## Ti5Al2Sb (I4/mcm, no. 140)
r²SCAN results
N(E_F): 0.84 per eV per atom

## La2AuZn4Si3 (P-4m2, no. 115)
r²SCAN results
La 5d orbital occupancy per atom: 2.5
centre of gravity of the occupied La 5d states with respect to the Fermi energy: -2.89 eV
La 4f orbital occupancy per atom: 0.2
centre of gravity of the occupied La 4f states with respect to the Fermi energy: -2.03 eV
Au 5d orbital occupancy per atom: 9.6
centre of gravity of the occupied Au 5d states with respect to the Fermi energy: -5.08 eV